First-principles data

Crystal & Space group & Theory & Formation energy per atom [eV per atom] & experiment \\
\hline
C4 Cu1 Rb3 & I4/mmm & r²SCAN & 0.26 & - \\
Cr1 O4 Ru1 & P2/c & r2SCAN+U & -1.70 & - \\
TbPtGe & Imm2 & GGA-PBE & -1.11 & - \\
Cr1 La2 O8 Re1 & P-1 & r²SCAN & -2.68 & - \\
iron(II) oxide (FeO) & C2/c & HSE & -1.53 & FeO (wüstite, Fm-3m): formation enthalpy = -272 kJ/mol (298.15 K, actual composition about Fe0.95O) \\
Cu1 Ge2 La1 Mn1 & I-4m2 & GGA-PBE & -0.48 & - \\
Mo1 O4 Ta1 & P-42$_{1}$m & r2SCAN+U & -2.73 & - \\
C4 N1 V1 W4 & Pmm2 & r²SCAN & -0.37 & - \\
Cl6 Cu1 Fe1 K2 & P2$_{1}$ & r2SCAN+rVV10 & -1.54 & - \\
Cu1 K2 Li1 Se2 & P-4m2 & r²SCAN & -1.08 & - \\
double perovskite Ca₂CoTaO₆ & - & GGA-PBE & -2.52 & - \\
Br6 Hg1 Pb3 & P2$_{1}$/m & r2SCAN+rVV10 & -0.91 & - \\
ScPt2Al & Fm-3m & GGA-PBEsol & -1.11 & - \\
B1 Re2 Ta1 & Cmcm & GGA-PBE & -0.41 & - \\
Sr2CaIrO6 & P21/c & r²SCAN & -2.37 & - \\
Co2 Ge1 Sc1 & Fm-3m & r²SCAN & -0.41 & - \\